First-principles data

transition-state theory on ωB97M-V//r2SCAN+rVV10 gives dimethylbis(methylcyclopentadienyl)hafnium adsorbed on a full inhibitor layer of (dimethylamino)trimethylsilane (bound by SiMe3(NMe2) + H* → SiC3H9* + C2H7N; 2.8 per nm²), less one molecule per cell, on a-SiO$_2$ (4.1 OH/nm²) (1.45 nm² cell) (remark: not checked against measurements; one patch of a glass that a learned potential made; the slab has a lower form; with estimated vibrations) an Arrhenius E$_a$ for molecular desorption at 250 °C of 0.83 eV, a log10 of the rate constant for non-dissociative desorption in s⁻¹ at 150 °C of 8.5, a log10 of the rate constant for non-dissociative desorption in s⁻¹ at 250 °C of 10.4 and a log10 of the rate constant for non-dissociative desorption in s⁻¹ at 350 °C of 11.7.
transition-state theory on r2SCAN+rVV10 predicts that bis(cyclopentadienyl)ruthenium adsorbed on a-Si$_3$N$_4$ surface bearing 4.3 NH$_2$ groups and 4.3 NH groups per nm² (1.16 nm² cell) (remark: not checked against measurements; one patch of a glass that a learned potential made; the slab has a lower form) has an Arrhenius E$_a$ for molecular desorption at 250 °C of 0.70 eV, a base-10 logarithm of the Arrhenius A factor for non-dissociative desorption in s⁻¹ at 250 °C of 16.5, a log10 of the rate constant for non-dissociative desorption in s⁻¹ at 150 °C of 8.2, a log10 of the rate constant for non-dissociative desorption in s⁻¹ at 250 °C of 9.8, a log10 of the rate constant for non-dissociative desorption in s⁻¹ at 350 °C of 10.9 and a log10 of the rate constant for non-dissociative desorption in s⁻¹ at 450 °C of 11.6.